First-principles data

HSE06 hybrid DFT predicts that Sr3CuRu2O9 in C2/c, No. 15 has a formation enthalpy of -1.82 eV atom⁻¹.